compound	system	method	remark	result
V at the Σ19 (116)[1-10] symmetric tilt grain boundary in bcc Mo	one solute atom per 0.61 nm²	DFT-r2SCAN	only its sign was checked against measurements	Rice-Wang change in cleavage work per impurity atom (negative when embrittling), impurity left in place on cleavage 0.41 eV; Δ(2γ_int), solute left at its as-cleaved site 0.11 J/m^2
Pt solute atom at the Σ3 (112) symmetric tilt grain boundary about [1-10] in fcc Cu	0.63 nm² per solute atom	DFT-r2SCAN	only its sign was checked against measurements	change in ideal work of separation per segregant atom, Rice-Wang thermodynamic model, segregant at its most favourable site on either fracture surface (negative if embrittling) -0.01 eV; change in the Griffith work of interfacial separation due to the solute (most stable site on either fracture surface) 0.00 J/m^2